Computed values

compound  symmetry  theory  average phonon frequency [cm^-1]  Debye temperature from the mean phonon frequency [K]  widest phononic band gap [cm^-1]  zero-point vibrational energy [meV/atom]  gravimetric heat capacity at constant volume (298 K) [J/g·K]
iron arsenide (FeAs₄)  No. 12  DFT-r2SCAN  207  397  0  38.5  0.321